{"compound": "gas-phase reaction Mo(MeCp)(CO)2(NO) + NH3 → Mo(NH2)(CO)2(NO) + MeCpH", "method": "PBE0-D3(BJ)", "size of the imaginary frequency along the reaction coordinate at the transition state [cm^-1]": 442, "dTS(N-H), breaking bond [Å]": 1.616, "dTS(Mo-C), breaking bond [Å]": 3.174, "internuclear distance of the partially formed C-H bond in the activated complex [Å]": 1.195, "internuclear distance of the partially formed Mo-N bond in the activated complex [Å]": 2.153}
{"compound": "gas-phase reaction TaH(OEt)4 → Ta(OEt)3 + EtOH", "method": "PBE0-D3(BJ)", "size of the imaginary frequency along the reaction coordinate at the transition state [cm^-1]": 1179, "dTS(Ta-H), breaking bond [Å]": 1.903, "dTS(Ta-O), breaking bond [Å]": 2.141, "internuclear distance of the partially formed O-H bond in the activated complex [Å]": 1.203}
{"compound": "gas-phase reaction YCp3 + NH3 → YCp2(NH2) + CpH", "method": "PBE0-D3(BJ)", "size of the imaginary frequency along the reaction coordinate at the transition state [cm^-1]": 691, "dTS(N-H), breaking bond [Å]": 1.586, "dTS(Y-C), breaking bond [Å]": 3.662, "internuclear distance of the partially formed C-H bond in the activated complex [Å]": 1.257, "internuclear distance of the partially formed Y-N bond in the activated complex [Å]": 2.257}
{"compound": "gas-phase reaction Al(N(CH3)2)2(Me-amd) → Al(CH3NC(CH2)NCH3)(N(CH3)2) + HN(CH3)2", "system": "Me-amd: N,N'-dimethylacetamidinate", "method": "PBE0-D3(BJ)", "size of the transition state's single imaginary frequency [cm^-1]": 1427, "dTS(C-H), breaking bond [Å]": 1.476, "dTS(Al-N), breaking bond [Å]": 1.929, "nitrogen-hydrogen distance in the activated complex (bond being formed) [Å]": 1.39}
{"compound": "gas-phase reaction Al(CH2CHCH2)(CH3)2 → Al(CH3) + CH3CH2CHCH2", "method": "PBE0-D3(BJ)", "size of the transition state's single imaginary frequency [cm^-1]": 654, "shortest Al-C distance in the transition state (breaking bond) [Å]": 2.170, "longest Al-C distance in the transition state (breaking bond) [Å]": 2.303, "C–C distance of the newly forming bond in the transition structure [Å]": 1.93}
{"compound": "gas-phase reaction Zr(NEtMe)(OMe)3 → Zr(NHMe)(OMe)3 + C2H4", "method": "PBE0-D3(BJ)", "size of the imaginary frequency along the reaction coordinate at the transition state [cm^-1]": 920, "dTS(C-H), breaking bond [Å]": 1.724, "dTS(N-C), breaking bond [Å]": 1.539, "internuclear distance of the partially formed N-H bond in the activated complex [Å]": 1.144}
{"compound": "gas-phase reaction Ge(NMe2)2 → GeH(NMe2) + MeN=CH2", "method": "PBE0-D3(BJ)", "size of the imaginary frequency along the reaction coordinate at the transition state [cm^-1]": 651, "dTS(C-H), breaking bond [Å]": 1.705, "dTS(Ge-N), breaking bond [Å]": 2.112, "internuclear distance of the partially formed Ge-H bond in the activated complex [Å]": 1.691}
{"compound": "gas-phase reaction SbF3 + NH3 → SbF2(NH2) + HF", "method": "PBE0-D3(BJ)", "size of the imaginary frequency along the reaction coordinate at the transition state [cm^-1]": 557, "dTS(N-H), breaking bond [Å]": 1.286, "dTS(Sb-F), breaking bond [Å]": 2.429, "internuclear distance of the partially formed F-H bond in the activated complex [Å]": 1.134, "internuclear distance of the partially formed Sb-N bond in the activated complex [Å]": 2.104}
{"compound": "gas-phase reaction SiCl4 + NH3 → SiCl3(NH2) + HCl", "method": "PBE0-D3(BJ)", "size of the imaginary frequency along the reaction coordinate at the transition state [cm^-1]": 201, "dTS(N-H), breaking bond [Å]": 1.106, "dTS(Si-Cl), breaking bond [Å]": 2.879, "internuclear distance of the partially formed Cl-H bond in the activated complex [Å]": 1.776, "internuclear distance of the partially formed Si-N bond in the activated complex [Å]": 1.830}
{"compound": "gas-phase reaction V(NtBu)(OtBu)3 → V(NtBu)(OH)(OtBu)2 + Me2C=CH2", "method": "PBE0-D3(BJ)", "size of the imaginary frequency along the reaction coordinate at the transition state [cm^-1]": 811, "dTS(C-H), breaking bond [Å]": 1.186, "dTS(O-C), breaking bond [Å]": 2.460, "internuclear distance of the partially formed O-H bond in the activated complex [Å]": 1.570}
{"compound": "gas-phase reaction ZrEt4 + H2O → ZrEt3(OH) + C2H6", "method": "PBE0-D3(BJ)", "size of the imaginary frequency along the reaction coordinate at the transition state [cm^-1]": 849, "dTS(O-H), breaking bond [Å]": 1.132, "dTS(Zr-C), breaking bond [Å]": 2.416, "internuclear distance of the partially formed C-H bond in the activated complex [Å]": 1.524, "internuclear distance of the partially formed Zr-O bond in the activated complex [Å]": 2.218}
{"compound": "gas-phase reaction W(OiPr)6 + H2O → W(OH)(OiPr)5 + iPrOH", "method": "PBE0-D3(BJ)", "size of the imaginary frequency along the reaction coordinate at the transition state [cm^-1]": 593, "dTS(O-H), breaking bond [Å]": 1.158, "dTS(W-O), breaking bond [Å]": 2.216, "internuclear distance of the partially formed O-H bond in the activated complex [Å]": 1.205, "internuclear distance of the partially formed W-O bond in the activated complex [Å]": 2.257}
{"compound": "the gas-phase reaction Al(CH3)F2 → AlF + CH3F", "method": "PBE0-D3(BJ)", "size of the transition state's single imaginary frequency [cm^-1]": 744, "dTS(Al-F), breaking bond [Å]": 1.793, "dTS(Al-C), breaking bond [Å]": 2.633, "carbon-fluorine distance in the activated complex (bond being formed) [Å]": 1.842}
{"compound": "gas-phase reaction Pt(CH2CHCH2)2 → PtH(CH2CHCH2) + CH2CCH2", "method": "PBE0-D3(BJ)", "remark": "a bond opens before this saddle, over an unknown barrier", "size of the transition state's single imaginary frequency [cm^-1]": 443, "dTS(C-H), breaking bond [Å]": 1.50, "dTS(Pt-C), breaking bond [Å]": 3.276, "platinum-hydrogen distance in the activated complex (bond being formed) [Å]": 1.621}
{"compound": "gas-phase reaction GeH3I → GeH2 + HI", "method": "PBE0-D3(BJ)", "size of the imaginary frequency along the reaction coordinate at the transition state [cm^-1]": 482, "dTS(Ge-H), breaking bond [Å]": 2.421, "dTS(Ge-I), breaking bond [Å]": 3.082, "internuclear distance of the partially formed I-H bond in the activated complex [Å]": 1.636}
{"compound": "gas-phase reaction Ni(MeCp)2 + H2 → Ni(MeCp)H + MeCpH", "method": "PBE0-D3(BJ)", "size of the imaginary frequency along the reaction coordinate at the transition state [cm^-1]": 1026, "length of the cleaving H-H bond at the saddle point [Å]": 1.154, "dTS(Ni-C), breaking bond [Å]": 3.154, "internuclear distance of the partially formed C-H bond in the activated complex [Å]": 1.306, "internuclear distance of the partially formed Ni-H bond in the activated complex [Å]": 1.621}
{"compound": "gas-phase reaction GeH3Ph → GeH2 + C6H6", "method": "PBE0-D3(BJ)", "size of the imaginary frequency along the reaction coordinate at the transition state [cm^-1]": 1127, "dTS(Ge-H), breaking bond [Å]": 1.569, "dTS(Ge-C), breaking bond [Å]": 2.191, "internuclear distance of the partially formed C-H bond in the activated complex [Å]": 1.518}
{"compound": "gas-phase reaction La(iPrCp)3 + NH3 → La(iPrCp)2(NH2) + iPrCpH", "method": "PBE0-D3(BJ)", "size of the imaginary frequency along the reaction coordinate at the transition state [cm^-1]": 542, "dTS(N-H), breaking bond [Å]": 1.642, "dTS(La-C), breaking bond [Å]": 3.127, "internuclear distance of the partially formed C-H bond in the activated complex [Å]": 1.243, "internuclear distance of the partially formed La-N bond in the activated complex [Å]": 2.398}
{"compound": "the gas-phase reaction AsH2(SH) → AsH + H2S", "method": "PBE0-D3(BJ)", "size of the imaginary frequency along the reaction coordinate at the transition state [cm^-1]": 583, "dTS(As-H), breaking bond [Å]": 2.123, "dTS(As-S), breaking bond [Å]": 2.435, "internuclear distance of the partially formed S-H bond in the activated complex [Å]": 1.397}
{"compound": "gas-phase reaction SiMe(NMe2)3 + HF → SiMeF(NMe2)2 + HNMe2", "method": "PBE0-D3(BJ)", "size of the imaginary frequency along the reaction coordinate at the transition state [cm^-1]": 222, "dTS(F-H), breaking bond [Å]": 1.404, "dTS(Si-N), breaking bond [Å]": 1.898, "internuclear distance of the partially formed N-H bond in the activated complex [Å]": 1.084, "internuclear distance of the partially formed Si-F bond in the activated complex [Å]": 2.322}
{"compound": "the gas-phase reaction SrEt2 → SrHEt + C2H4", "method": "PBE0-D3(BJ)", "size of the imaginary frequency along the reaction coordinate at the transition state [cm^-1]": 437, "dTS(C-H), breaking bond [Å]": 1.982, "dTS(Sr-C), breaking bond [Å]": 2.737, "internuclear distance of the partially formed Sr-H bond in the activated complex [Å]": 2.191}
{"compound": "gas-phase reaction Ni(Me-amd)2 → NiH(Me-amd) + CH3NC(CH3)NCH2", "system": "Me-amd: N,N'-dimethylacetamidinate", "method": "ωB97M-V", "remark": "a bond opens before this saddle, over an unknown barrier", "size of the transition state's single imaginary frequency [cm^-1]": 254, "dTS(C-H), breaking bond [Å]": 2.036, "dTS(Ni-N), breaking bond [Å]": 3.061, "nickel-hydrogen distance in the activated complex (bond being formed) [Å]": 1.483}
{"compound": "gas-phase reaction Be(NEtMe)2 → BeH(NEtMe) + MeN=CHMe", "method": "PBE0-D3(BJ)", "size of the imaginary frequency along the reaction coordinate at the transition state [cm^-1]": 181, "dTS(C-H), breaking bond [Å]": 2.029, "dTS(Be-N), breaking bond [Å]": 1.771, "internuclear distance of the partially formed Be-H bond in the activated complex [Å]": 1.405}
{"compound": "the gas-phase reaction Zn(NEtMe)2 + NH3 → Zn(NH2)(NEtMe) + HNEtMe", "method": "PBE0-D3(BJ)", "size of the imaginary frequency along the reaction coordinate at the transition state [cm^-1]": 1313, "dTS(N-H), breaking bond [Å]": 1.281, "dTS(Zn-N), breaking bond [Å]": 2.013, "internuclear distance of the partially formed N-H bond in the activated complex [Å]": 1.336, "internuclear distance of the partially formed Zn-N bond in the activated complex [Å]": 2.030}
{"compound": "gas-phase reaction Te(NEtMe)2 + H2O → Te(NEtMe)(OH) + HNEtMe", "method": "PBE0-D3(BJ)", "size of the imaginary frequency along the reaction coordinate at the transition state [cm^-1]": 540, "dTS(O-H), breaking bond [Å]": 1.362, "dTS(Te-N), breaking bond [Å]": 2.184, "internuclear distance of the partially formed N-H bond in the activated complex [Å]": 1.154, "internuclear distance of the partially formed Te-O bond in the activated complex [Å]": 2.408}
{"compound": "gas-phase reaction ZnCl(OMe) → ZnHCl + HCHO", "method": "PBE0-D3(BJ)", "size of the imaginary frequency along the reaction coordinate at the transition state [cm^-1]": 510, "dTS(C-H), breaking bond [Å]": 1.695, "dTS(Zn-O), breaking bond [Å]": 2.035, "internuclear distance of the partially formed Zn-H bond in the activated complex [Å]": 1.624}
{"compound": "the gas-phase reaction GaH2(SiMe3) → GaH + SiHMe3", "method": "PBE0-D3(BJ)", "size of the imaginary frequency along the reaction coordinate at the transition state [cm^-1]": 382, "dTS(Ga-H), breaking bond [Å]": 1.778, "dTS(Ga-Si), breaking bond [Å]": 2.417, "internuclear distance of the partially formed Si-H bond in the activated complex [Å]": 1.885}
{"compound": "the gas-phase reaction SnH3(nPr) → SnH2 + C3H8", "method": "PBE0-D3(BJ)", "size of the imaginary frequency along the reaction coordinate at the transition state [cm^-1]": 1102, "dTS(Sn-H), breaking bond [Å]": 1.699, "dTS(Sn-C), breaking bond [Å]": 2.512, "internuclear distance of the partially formed C-H bond in the activated complex [Å]": 1.808}
{"compound": "gas-phase reaction CH2F2 → CHF + HF", "method": "PBE0-D3(BJ)", "size of the transition state's single imaginary frequency [cm^-1]": 785, "dTS(C-H), breaking bond [Å]": 1.315, "dTS(C-F), breaking bond [Å]": 2.087, "fluorine-hydrogen distance in the activated complex (bond being formed) [Å]": 1.104}
{"compound": "gas-phase reaction AlMe2(OiPr) + NH3 → AlMe2(NH2) + iPrOH", "method": "PBE0-D3(BJ)", "size of the imaginary frequency along the reaction coordinate at the transition state [cm^-1]": 918, "dTS(N-H), breaking bond [Å]": 1.404, "dTS(Al-O), breaking bond [Å]": 1.911, "internuclear distance of the partially formed O-H bond in the activated complex [Å]": 1.145, "internuclear distance of the partially formed Al-N bond in the activated complex [Å]": 1.922}
{"compound": "gas-phase reaction AlH2(iPr-amd) → AlH(CH3CH(CH3)NC(CH2)NCH(CH3)CH3) + H2", "system": "iPr-amd: N,N'-diisopropylacetamidinate", "method": "PBE0-D3(BJ)", "size of the transition state's single imaginary frequency [cm^-1]": 560, "dTS(C-H), breaking bond [Å]": 1.692, "dTS(Al-H), breaking bond [Å]": 1.963, "H–H distance of the newly forming bond in the transition structure [Å]": 0.931}
{"compound": "gas-phase reaction Si(NCO)4 + NH3 → Si(NCO)3(NH2) + HNCO", "method": "PBE0-D3(BJ)", "size of the imaginary frequency along the reaction coordinate at the transition state [cm^-1]": 206, "dTS(N-H), breaking bond [Å]": 1.076, "dTS(Si-N), breaking bond [Å]": 2.456, "internuclear distance of the partially formed N-H bond in the activated complex [Å]": 1.604, "internuclear distance of the partially formed Si-N bond in the activated complex [Å]": 1.840}